When a Ga atom (bonded to 4 O at 1.81 to 1.91 Å) (the lower in coupling of 2 such) in reduced-density amorphous InGaZnO4 (ρ = 4.75 g cm⁻³) (defect-free, quenched sample 2) is calculated with HSE06 on r2SCAN geometries (remark: such values missed their lab check; a learned potential made the glass), the quadrupole coupling C_Q of ⁷¹Ga is -14.3 MHz.
We ran HSE06 on r2SCAN geometries on a Ga atom (bonded to 5 O; 3.88 Å from the defect) at an O vacancy (charge +2; the missing O was bonded to 3 Ga; nearest metals Ga at 2.5 Å, Ga at 2.6 Å, Ga at 2.8 Å, Zn at 3.5 Å and Ga at 3.6 Å) in non-crystalline In–Ga–Zn oxide with [In]:[Ga]:[Zn] = 1:2:1 (remark: such values missed their lab check; a learned potential made the glass; includes a lasting rearrangement of the glass) and found that its quadrupole coupling C_Q of ⁷¹Ga is -11.6 MHz.
We ran HSE06 on r2SCAN geometries on a Ga atom (bonded to 5 O at 1.89 to 2.03 Å) in non-crystalline In–Ga–Zn oxide with [In]:[Ga]:[Zn] = 1:3:2 (defect-free, quenched sample 1) (remark: such values missed their lab check; a learned potential made the glass; the sign means little, as η is near 1) and found that its quadrupole coupling C_Q of ⁷¹Ga is 14.2 MHz.
When a Ga atom (bonded to 6 O; to 5 O without the defect; 2.44 Å from the defect) at interstitial H (charge +1; as a hydroxyl; nearest metals Ga at 2.3 Å, Ga at 2.4 Å, Ga at 2.6 Å, Zn at 2.7 Å and In at 2.7 Å) in non-crystalline In–Ga–Zn oxide with [In]:[Ga]:[Zn] = 2:2:1 is calculated with r2SCAN meta-GGA (remark: such values missed their lab check; a learned potential made the glass), the quadrupole coupling C_Q of ⁷¹Ga is -9.0 MHz and the field-gradient asymmetry η is 0.28.
When a Ga atom (bonded to 5 O at 1.91 to 2.14 Å) in a-InGaO (In:Ga = 3:1) (defect-free, quenched sample 4) is calculated with HSE06 on r2SCAN geometries (remark: such values missed their lab check; a learned potential made the glass), the quadrupole coupling C_Q of ⁷¹Ga is 24.0 MHz.
When a Ga atom (bonded to 4 O; 3.68 Å from the defect) at interstitial H (charge -1; as H on metal; nearest metals Ga at 1.5 Å, Ga at 2.0 Å, Ga at 3.2 Å, Zn at 3.3 Å and Ga at 3.6 Å) in a-GaZnO (Ga:Zn = 5:1) is calculated with r2SCAN meta-GGA (remark: such values missed their lab check; a learned potential made the glass; usually not the lowest form at this charge; includes a lasting rearrangement of the glass), the quadrupole coupling C_Q of ⁷¹Ga is 22.2 MHz and the field-gradient asymmetry η is 0.72.
When a Ga atom (bonded to 5 O and 1 H; to 5 O without the defect; 2.08 Å from the defect) at interstitial H (charge -1; as H on metal; nearest metals Ga at 1.5 Å, Ga at 2.1 Å, In at 2.8 Å, Ga at 2.8 Å and In at 2.9 Å) in amorphous In-Ga oxide (In:Ga = 1:2) is calculated with r2SCAN meta-GGA (remark: such values missed their lab check; a learned potential made the glass; usually not the lowest form at this charge), the quadrupole coupling C_Q of ⁷¹Ga is 19.8 MHz and the field-gradient asymmetry η is 0.31.
We ran LAK on r2SCAN geometries on a Ga atom (bonded to 4 O at 1.80 to 1.92 Å) in non-crystalline In–Ga–Zn oxide with [In]:[Ga]:[Zn] = 1:1:2 (defect-free, quenched sample 1) (remark: such values missed their lab check; a learned potential made the glass) and found that its quadrupole coupling C_Q of ⁷¹Ga is 17.9 MHz.
When a Ga atom (neighbours O at 1.84, 1.87 and 1.87 Å; H at 1.57 Å; nearest metal In at 3.01 Å; 1.57 Å from the defect) at an O vacancy holding one H (charge +1; as H on metal; the missing O was bonded to 2 Ga and 1 Zn; nearest metals Ga at 1.8 Å, Zn at 2.1 Å, Ga at 2.3 Å, Zn at 2.9 Å and In at 3.2 Å) in non-crystalline In–Ga–Zn oxide with [In]:[Ga]:[Zn] = 2:1:2 is calculated with HSE06 on r2SCAN geometries (remark: such values missed their lab check; a learned potential made the glass; the sign means little, as η is near 1), the quadrupole coupling C_Q of ⁷¹Ga is 13.1 MHz and the field-gradient asymmetry η is 0.95.
We ran r2SCAN meta-GGA on a Ga atom (bonded to 4 O at 1.80 to 1.88 Å) in Ga2O3 in the amorphous phase (defect-free, quenched sample 1) (remark: such values missed their lab check; a learned potential made the glass) and found that its quadrupole coupling C_Q of ⁷¹Ga is 16.0 MHz and its field-gradient asymmetry η is 0.68.
When a Ga atom (bonded to 4 O at 1.83 to 1.90 Å) in non-crystalline In–Ga–Zn oxide with [In]:[Ga]:[Zn] = 5:1:6 (defect-free, quenched sample 3) is calculated with r2SCAN meta-GGA (remark: such values missed their lab check; a learned potential made the glass), the quadrupole coupling C_Q of ⁷¹Ga is 17.0 MHz and the field-gradient asymmetry η is 0.13.
When a Ga atom (bonded to 4 O; 3.88 Å from the defect) at an O vacancy holding one H (charge -1; as H on metal; the missing O was bonded to 3 Ga; nearest metals Ga at 2.1 Å, Ga at 2.2 Å, Ga at 2.3 Å, Ga at 3.1 Å and Ga at 3.7 Å) in amorphous In-Ga oxide (In:Ga = 1:5) is calculated with r2SCAN meta-GGA (remark: such values missed their lab check; a learned potential made the glass; metals trap two of the electrons, and in HSE06 such forms are almost never as stable as charge +1; includes a lasting rearrangement of the glass), the quadrupole coupling C_Q of ⁷¹Ga is 11.9 MHz and the field-gradient asymmetry η is 0.20.
When a Ga atom (bonded to 4 O; 3.58 Å from the defect) at interstitial H (charge +1; as a hydroxyl; nearest metals Ga at 2.4 Å, In at 2.6 Å, Ga at 2.9 Å, In at 3.0 Å and In at 3.2 Å) in a-InGaO (In:Ga = 1:1) is calculated with r2SCAN meta-GGA (remark: such values missed their lab check; a learned potential made the glass), the quadrupole coupling C_Q of ⁷¹Ga is -9.1 MHz and the field-gradient asymmetry η is 0.49.
When a Ga atom (bonded to 4 O; 3.45 Å from the defect) at interstitial H (charge -1; as H on metal; nearest metals Ga at 1.6 Å, Zn at 1.8 Å, Zn at 2.8 Å, Ga at 2.9 Å and Ga at 2.9 Å) in a-GaZnO (Ga:Zn = 1:2) is calculated with LAK on r2SCAN geometries (remark: such values missed their lab check; a learned potential made the glass; usually not the lowest form at this charge; the sign means little, as η is near 1), the quadrupole coupling C_Q of ⁷¹Ga is 6.8 MHz.
We ran LAK on r2SCAN geometries on a Ga atom (bonded to 4 O; 3.55 Å from the defect) at an O vacancy holding two H (charge 0; as two H on metals; the missing O was bonded to 1 In and 2 Zn; nearest metals Zn at 2.2 Å, In at 2.2 Å, Zn at 2.4 Å, In at 2.9 Å and Zn at 3.2 Å) in non-crystalline In–Ga–Zn oxide with [In]:[Ga]:[Zn] = 2:1:3 (remark: such values missed their lab check; a learned potential made the glass) and found that its quadrupole coupling C_Q of ⁷¹Ga is 15.6 MHz.
We ran LAK on r2SCAN geometries on a Ga atom (bonded to 4 O; 2.42 Å from the defect) (the lower in coupling of 2 such) at interstitial H (charge -1; as a hydroxyl; nearest metals Ga at 2.4 Å, Ga at 2.4 Å, Ga at 2.4 Å, Ga at 2.5 Å and Ga at 2.8 Å) in non-crystalline In–Ga–Zn oxide with [In]:[Ga]:[Zn] = 1:4:1 (remark: such values missed their lab check; a learned potential made the glass; it may ionize in a larger cell; metals trap two of the electrons, and in HSE06 such forms are almost never as stable as charge +1) and found that its quadrupole coupling C_Q of ⁷¹Ga is -18.3 MHz.
When a Ga atom (bonded to 4 O; 3.80 Å from the defect) at an O vacancy holding two H (charge 0; as two H on metals; the missing O was bonded to 3 In and 1 Ga; nearest metals Ga at 1.9 Å, In at 2.2 Å, In at 2.3 Å, In at 2.5 Å and In at 3.4 Å) in a-InGaO (In:Ga = 2:1) is calculated with HSE06 on r2SCAN geometries (remark: such values missed their lab check; a learned potential made the glass), the quadrupole coupling C_Q of ⁷¹Ga is 20.4 MHz.
When a Ga atom (bonded to 4 O; 3.86 Å from the defect) at an O vacancy holding one H (charge +1; as H on metal; the missing O was bonded to 2 In and 2 Ga; nearest metals In at 2.0 Å, Ga at 2.3 Å, In at 2.3 Å, Ga at 2.4 Å and In at 2.9 Å) in amorphous In-Ga-Zn oxide (In:Ga:Zn = 3:2:1) is calculated with HSE06 on r2SCAN geometries (remark: such values missed their lab check; a learned potential made the glass; the sign means little, as η is near 1), the quadrupole coupling C_Q of ⁷¹Ga is -15.4 MHz.
When a Ga atom (bonded to 4 O at 1.82 to 1.88 Å) in amorphous In-Ga-Zn oxide (In:Ga:Zn = 4:2:3) (defect-free, quenched sample 2) is calculated with LAK on r2SCAN geometries (remark: such values missed their lab check; a learned potential made the glass), the quadrupole coupling C_Q of ⁷¹Ga is 21.2 MHz.
When a Ga atom (bonded to 5 O at 1.85 to 1.99 Å) in a-GaZnO (Ga:Zn = 2:1) (defect-free, quenched sample 2) is calculated with r2SCAN with semicore states (remark: such values missed their lab check; a learned potential made the glass), the quadrupole coupling C_Q of ⁷¹Ga is 20.3 MHz.
When a Ga atom (with a share of the trapped electrons; neighbours O at 1.89, 2.01 and 2.05 Å; nearest metal Zn at 2.41 Å; 2.92 Å from the defect) at interstitial H (charge -1; as a hydroxyl; nearest metals Ga at 2.4 Å, Zn at 2.4 Å, Ga at 2.7 Å, Ga at 2.8 Å and Ga at 2.8 Å) in a-GaZnO (Ga:Zn = 1:1) is calculated with LAK on r2SCAN geometries (remark: such values missed their lab check; a learned potential made the glass; metals trap two of the electrons, and in HSE06 such forms are almost never as stable as charge +1; includes a lasting rearrangement of the glass), the quadrupole coupling C_Q of ⁷¹Ga is -40.3 MHz and the field-gradient asymmetry η is 0.36.